Computed values

orthorhombic Ti₃Sn(001) surface (9.5 Å thick layer) was studied in DFT-PBE, where its work function φ equals 4.2 eV.

Within DFT-PBEsol, the (10-10) surface of VMoN2 (space group P-3m1) (9.6 Å film) is found to have a work function φ of 4.4 eV.

Within DFT-PBE, a (111) surface slab of Ta (thickness of about 10 Å, with substitution of the outermost Ta by Nb) is found to have a work function φ of 3.7 eV.

The (001) surface plane of osbornite (TiN) (16.8 Å thick layer) was studied in DFT (LDA), where its work function φ equals 3.2 eV. As measured, TiN (Fm-3m) has a work function of 3.74 eV (approximate value).